Simulation summary

r2SCAN+rVV10 gives tetragonal MoSi$_{2}$(001) grown on cubic TaN(100), fit 2 an ideal work of separation of 2.60 J/m², a shortest interatomic distance across the interface of 2.54 Å and a work function of the film minus that of the substrate of 1.45 eV.
r2SCAN+rVV10 predicts that orthorhombic CsS(010) grown on hexagonal AlN(10$\bar{1}$0) has an ideal work of separation of 0.882 J/m², a shortest interatomic distance across the interface of 2.54 Å and a potential step due to the interface dipole of -1.58 eV.
r2SCAN+rVV10 gives F-43m BeTe(111)B on P63/mmc InSe(0001) an ideal work of separation of 0.431 J/m², a shortest interatomic distance across the interface of 2.28 Å and a potential step due to the interface dipole of 1.04 eV.
r2SCAN+rVV10 predicts that P-6m2 WN(10-10) on Pm-3m K3OI(100) (remark: this method failed a lab check: work of separation) has an ideal work of separation of 0.687 J/m².
r2SCAN+rVV10 gives fcc Ni(100) grown on tetragonal Cu$_{2}$CdGeSe$_{4}$(001) (remark: this method failed a lab check: work of separation) an ideal work of separation of 2.26 J/m².
r2SCAN+rVV10 gives cubic BeS(110) grown on cubic C(100), fit 2 an ideal work of separation of 1.33 J/m², a shortest interatomic distance across the interface of 1.80 Å and a potential step due to the interface dipole of -0.712 eV.
r2SCAN+rVV10 gives C2/c BiO2(100) on Fm-3m HfO2(110) an ideal work of separation of 1.21 J/m², a shortest interatomic distance across the interface of 2.11 Å and a potential step due to the interface dipole of -0.612 eV.
r2SCAN+rVV10 gives cubic ScPt(110) grown on B1 KF(100), fit 2 (remark: this method failed a lab check: work of separation) an ideal work of separation of 0.684 J/m².
r2SCAN+rVV10 predicts that Fd-3m Mg2GeO4(111) on I41/amd TbPO4(110) has an ideal work of separation of 2.35 J/m², a shortest interatomic distance across the interface of 1.99 Å and a potential step due to the interface dipole of 1.08 eV.
r2SCAN+rVV10 gives cubic ZnTe(100) grown on tetragonal BaTiO$_{3}$(100) an ideal work of separation of 0.646 J/m², a shortest interatomic distance across the interface of 2.06 Å and a potential step due to the interface dipole of 0.926 eV.
r2SCAN+rVV10 predicts that cubic HfB$_{12}$(110) grown on cubic RuAl(110) has an ideal work of separation of 5.31 J/m², a shortest interatomic distance across the interface of 2.08 Å and a work function of the film minus that of the substrate of 0.312 eV.
r2SCAN+rVV10 gives P-4m2 Si3Ge(110) [diamond structure (100)] on Pnma La2TiO5(100), fit 3 an ideal work of separation of 1.32 J/m², a shortest interatomic distance across the interface of 1.65 Å and a potential step due to the interface dipole of 2.39 eV.
r2SCAN+rVV10 gives cubic LaCd(110) grown on orthorhombic CaZrO$_{3}$(100) (remark: this method failed a lab check: work of separation) an ideal work of separation of 1.56 J/m².
r2SCAN+rVV10 gives t-ZrO$_{2}$(001) grown on ferroelectric orthorhombic HfO$_{2}$(100) an ideal work of separation of 3.49 J/m², a shortest interatomic distance across the interface of 2.13 Å and a potential step due to the interface dipole of -0.103 eV.
r2SCAN+rVV10 gives orthorhombic Sb$_{2}$Se$_{3}$(100) grown on trigonal BaMg$_{2}$Sb$_{2}$(0001) an ideal work of separation of 0.399 J/m², a shortest interatomic distance across the interface of 2.65 Å and a potential step due to the interface dipole of 0.237 eV.
r2SCAN+rVV10 predicts that Cm AlGa3N4(010) [wurtzite (11-20)] on R-3m SnSb2Te4(0001) has an ideal work of separation of 0.472 J/m², a shortest interatomic distance across the interface of 2.84 Å and a potential step due to the interface dipole of 0.624 eV.
r2SCAN+rVV10 predicts that P63/mmc Ti(0001) on Fm-3m TiC(100), fit 2 has an ideal work of separation of 4.08 J/m², a shortest interatomic distance across the interface of 2.12 Å and a work function of the film minus that of the substrate of -0.00370 eV.
r2SCAN+rVV10 gives rhombohedral NaInS$_{2}$(10$\bar{1}$1) grown on tetragonal Bi$_{2}$O$_{2}$Se(101) an ideal work of separation of 0.596 J/m², a shortest interatomic distance across the interface of 2.26 Å and a potential step due to the interface dipole of -0.0942 eV.
r2SCAN+rVV10 predicts that cubic AlP(110) grown on tetragonal CuBSe$_{2}$(101) has an ideal work of separation of 1.22 J/m², a shortest interatomic distance across the interface of 2.16 Å and a potential step due to the interface dipole of 0.112 eV.
r2SCAN+rVV10 gives rock-salt NbN(100) grown on hexagonal MoC(10$\bar{1}$0) an ideal work of separation of 3.58 J/m², a shortest interatomic distance across the interface of 2.03 Å and a work function of the film minus that of the substrate of -2.37 eV.
r2SCAN+rVV10 gives B2 HoHg(100) grown on tetragonal Ba$_{2}$OTe(001) (remark: this method failed a lab check: work of separation) an ideal work of separation of 0.754 J/m².
r2SCAN+rVV10 gives tetragonal Ba$_{2}$CaWO$_{6}$(112) grown on cubic BAs(110) an ideal work of separation of 1.70 J/m², a shortest interatomic distance across the interface of 1.39 Å and a potential step due to the interface dipole of -2.11 eV.
r2SCAN+rVV10 predicts that α-Tl(10$\bar{1}$0) grown on bct In(101) has an ideal work of separation of 0.884 J/m², a shortest interatomic distance across the interface of 3.02 Å and a work function of the film minus that of the substrate of -0.386 eV.
r2SCAN+rVV10 gives orthorhombic CaSc$_{2}$O$_{4}$(001) grown on cubic GaN(110) an ideal work of separation of 1.63 J/m², a shortest interatomic distance across the interface of 1.98 Å and a potential step due to the interface dipole of -1.04 eV.